## ZrSe2 (R-3m), sheet, 4 layers
vdW-DF-cx results
hole mass (harmonic mean over directions): 0.173 m_e

## cubic Cu2KRbH4 (F-43m)
PBEsol results
hole mass (harmonic mean over directions): 0.628 m_e
Poisson's ratio (Hill average): 0.263
longitudinal speed of sound in a polycrystal: 4.378 km/s
transverse speed of sound in a polycrystal: 2.482 km/s
elastic Debye temperature: 341.4 K

## monoclinic SnSiGe2Se8 (C2)
r2SCAN results
hole mass (harmonic mean over directions): 0.593 m_e
shear modulus (Hill average): 12.17 GPa
Young's modulus (Hill average): 30.16 GPa
energy of mixing from SnGe3Se8 and SnSi3Se8 in the C2 structure: 1.061 meV/atom
Poisson's ratio (Hill average): 0.239
longitudinal speed of sound in a polycrystal: 2.835 km/s

## tetragonal CaSr2BN3 (P4/mmm)
rev-vdW-DF2 results
remark: doubtful
hole mass (harmonic mean over directions): 0.627 m_e

## monoclinic SnAs4S7 (Cm)
PBEsol results
hole mass (harmonic mean over directions): 0.558 m_e

## triclinic SnLiRbBr5Cl (P1)
r2SCAN results
remark: doubtful
hole mass (harmonic mean over directions): 2.261 m_e

## monoclinic Y4Si3GeO14 (P2_1)
LDA results
hole mass (harmonic mean over directions): 2.953 m_e

## tetragonal VMg4O5 (I4/m)
optB88-vdW results
remark: not the ground state; doubtful
hole mass (harmonic mean over directions): 2.663 m_e

## rhombohedral Sc4SbAs3O12 (R3m)
PBEsol results
hole mass (harmonic mean over directions): 1.791 m_e
shear modulus (Hill average): 31.62 GPa
Young's modulus (Hill average): 84.81 GPa
elastic constant C11: 181.0 GPa
elastic constant C12: 102.8 GPa
elastic constant C13: 51.94 GPa

## orthorhombic Sn2CaS5 (Pmmn), 2D sheet, 1 layer thick
N12 results
remark: doubtful
hole mass (harmonic mean over directions): 0.731 m_e

## orthorhombic Li2RbCsBr4 (Imm2)
PBEsol+D3 results
remark: doubtful
hole mass (harmonic mean over directions): 1.091 m_e

## cubic NbNa3Se4 (I-43m)
AM05 results
hole mass (harmonic mean over directions): 0.670 m_e